First-principles data

Experiment gives CaAl2 (Fd-3m) a formation enthalpy of -0.346 eV/atom.
Task: estimate the PET-MAD (a learned potential that was trained on r2SCAN), at its own relaxed structure and not DFT's result for C15 CaAl2 [Fd-3m].
Answer: formation energy -0.36 eV per atom

Q: What does vdW-DF2 give for chalcopyrite CuAlS2 [I-42d]?
A: The formation energy is -1.01 eV per atom.

Task: estimate the MS2 result for PbCu2O2 [C2/c].
Answer: formation energy -0.64 eV per atom

Task: estimate the r2SCAN+D3 result for BiVO2(SeO3)2 [P21/c].
Answer: formation energy -1.45 eV per atom

In experiments on SeO2 (P42/mbc), the formation enthalpy is -225.4 kJ/mol (298 K).
Q: What does LAK give for selenium dioxide [P42/mbc]?
A: The formation energy is -0.74 eV per atom.

Task: estimate the RPBE result for CoPt3 [Pm-3m].
Answer: formation energy -0.07 eV per atom

Experiment gives EuSe (Fm-3m) a formation enthalpy of -450.4 kJ/mol (298 K).
Task: estimate the r2SCAN result for rock-salt europium selenide.
Answer: formation energy -2.33 eV per atom

Task: estimate the r2SCAN result for lanthanum oxytelluride [I4/mmm].
Answer: formation energy -3.31 eV per atom

In experiments on Na3Sb (P63/mmc), the formation enthalpy is -47.2 kcal/mol (Na3Bi type, 298 K).
Task: estimate the OFR2 result for hexagonal sodium antimonide.
Answer: formation energy -0.50 eV per atom

Task: estimate the HSE06 result for Na2Ga2GeS6 [Fdd2].
Answer: formation energy -0.93 eV per atom

Q: What does HSE06+D3 give for NaBa2Cu3S5 [C2/m]?
A: The formation energy is -1.26 eV per atom.

Task: estimate the rVV10 result for Cs2Hg6S7 [P42nm].
Answer: formation energy -0.43 eV per atom